* fluorite-type lutetium dihydride: optB88-vdW density of electronic states g(E) within roughly 0.2 eV on either side of the Fermi level 0.197 states/eV per atom, Fermi velocity averaged over the Fermi surface 7.056 10⁵ m/s